r2SCAN+rVV10 run on Y2Sc2O (111) (No. 123) finished: work function = 3.69 eV
r2SCAN run on Hf3Os2Hg2 (001) (No. 139) finished: work function = 3.81 eV
r2SCAN run on Pd3IrTe4 (10-14) (No. 164) finished: work function = 4.85 eV
r2SCAN run on Th5Be4Ga2Ge2Si3 (151) (No. 63) finished: work function = 3.61 eV
r2SCAN+rVV10 run on Ac2PtN3 (101) (No. 71) finished: work function = 1.82 eV
r2SCAN run on WRu2Os (110) (No. 63) finished: work function = 4.89 eV
r2SCAN+rVV10 run on Na2Pd2Sb (010) (No. 64) finished: work function = 2.69 eV
r2SCAN run on Hf3Ni2Si3 (001) (No. 63), spin-unpolarized finished: work function = 4.83 eV
r2SCAN run on Lu2InSi2 (210) (No. 127) finished: work function = 4.08 eV
r2SCAN run on Nb3WOs (R-3m), (11-23) surface finished: work function = 4.11 eV
r2SCAN run on Pd5Tl3 (110) (No. 63) finished: work function = 4.32 eV
r2SCAN run on YHfRe3Os (10-10) (No. 186) finished: work function = 3.42 eV
r2SCAN run on Ta6BCN (P312), (2-1-11) surface finished: work function = 4.49 eV
r2SCAN+rVV10 run on Y2OsI2 (0001) (No. 166) finished: work function = 4.87 eV
r2SCAN run on PdRuO4 (010) (No. 65) finished: work function = 6.54 eV
r2SCAN run on Ta3Hg2C2 (0001) (No. 166) finished: work function = 4.54 eV